When VMo3 intermetallic (Fm-3m) is calculated with PBEsol, the bulk modulus B0 is 264 GPa.
We ran N12 on Ga2Al5As4Sb3 (R3m) and found that its cell volume per atom is 25.0 A^3/atom.
When unstrained MoN (hexagonal, ordered, P63mc) is measured, the band gap is 0 eV (a metal, no gap). When MoN (P63/mmc) (+1.5% uniaxial strain along [0001]) is calculated with AM05, the calculated band gap Eg is 0.00 eV.
When Hf2TiIr9 (P-3m1) is calculated with r²SCAN, the bulk modulus B0 is 309 GPa.
We ran r²SCAN on Ag2LuGaSe2Te2 (C2) and found that its orientationally averaged effective hole mass (harmonic average) is 0.711 mₑ.
When HfNb2C2 (C2/m) is calculated with optB88-vdW, the cell volume per atom is 14.0 A^3/atom.
When Be2SnSiAs4 (I-4) (ε_biax = +1.6% in the (110) plane) is calculated with r²SCAN, the softest optical mode frequency at q = 0 (negative if unstable) is 101.9 1/cm.
We ran r²SCAN+rVV10 on InGeCrF6 (P3) (remark: doubtful) and found that its bulk modulus B0 is 21 GPa.
When Pb2TeBr2 (R-3m) is calculated with rVV10, the elastic stiffness coefficient c13 is 18.03 GPa, the elastic stiffness coefficient c33 is 27.61 GPa, the elastic stiffness coefficient c44 is 14.05 GPa and the VRH Poisson's ratio is 0.294.
We ran HSE06 on HfWTi2C4 (hafnium tungsten titanium carbide) (R3m) and found that its density of states within about 0.2 eV of the Fermi energy is 0.164 states/eV per atom.
When SrCoF6 (strontium cobalt fluoride) (R-3m) (uniaxial strain ∥ [1-100]: +1.5%) is calculated with PET-OMat-S (machine-learned potential), the ΔE vs. the undeformed cell is 0.224 meV per atom and the longitudinal stress in uniaxial tension (+) or compression (−) is 0.330 GPa.
We ran r²SCAN on TiSi3C4 (Pmm2) (remark: without LO-TO splitting) and found that its ω_max(Γ) is 844 1/cm.
We ran PET-MAD-S 1.6 (machine-learned potential) on Ti4Si3Pt (Cmmm) and found that its cell volume per atom is 14.4 A^3/atom.
When palladium selenite (P21/m) (ε_biax = -2.4% in the (001) plane) is calculated with LDA (remark: without LO-TO splitting), the ω_max(Γ) is 629 1/cm.
We ran r²SCAN on HfCoP (hafnium cobalt phosphide) (P-62m) (keeping the NbCoP lattice) (remark: doubtful) and found that its resistivity ρ at 300 K is 116.4 μΩ-cm.
When Cu7P (Fm-3m) is calculated with PBEsol, the bulk modulus B0 is 162 GPa.